First-principles data

Calculations on V2B (I4/mcm) (at 20 GPa) with hybrid DFT (HSE06) yield a density of states within about 0.2 eV of the Fermi level of 0.369 states/eV per atom.